With r2SCAN ΔSCF on r2SCAN+rVV10 geometries, we obtain for a surface In atom (bonded to 4 O, and to N of the adsorbate; 1.1 Å below the adsorbate-free surface's top heavy atom) beside intact adsorbed Sn(NMe2)4 on bare amorphous InGaZnO4 (coverage 0.86 per nm²) (remark: its lab check passed, but had no case like this; one small patch, and a learned potential made the glass; its calibration, in a metal, may not carry over) a BE(In 3d5/2) relative to E_vac of the surface prior to adsorption (single-line experimental calibration) of 450.15 eV.
With r2SCAN ΔSCF on HSE06 geometries, we obtain for a Si atom (bonded to 4 C at 1.84 to 1.99 Å; bonded to the added C; 3.2 Å into the 4H-SiC from the interface at the Si face (0001) of 4H-SiC) at interstitial C (charge +2; 4.2 Å into the 4H-SiC from the interface at the Si face (0001) of 4H-SiC) in a stack of 4H-SiC slab with SiO2-covered polar surfaces (remark: atoms' shifts narrowly missed their lab check; one small model of the interface; a final state kept from drawing electrons into an empty level; the frozen core made Si's shifts 12% too large in test molecules) a defect-induced shift in the Si 2p binding energy of the same atom of 1.45 eV.